Simulation summary

Ti2AlC (P63/mmc), vacancy-assisted Nb migration, Al-site substitutional–vacancy pair, vacancy also on the Al site / RPBE on r²SCAN geometries (remark: the same calculation in r2SCAN missed its lab check; an upper bound) / activation energy of diffusion at a fixed vacancy concentration 0.57 eV
Zn2SnO4 (P4122) with Ce on 12.5% of the Sn sites (1.5×10²¹ cm⁻³), periodic array of neutral dopants, at the undoped r2SCAN lattice, no spin-orbit coupling / LAK on r²SCAN geometries (remark: not checked against measurements) / dopant scattering potential for electrons (rms matrix element times cell volume, between states 0.81 Å⁻¹ apart and 1.69 eV from the band edge) 35 eV Å³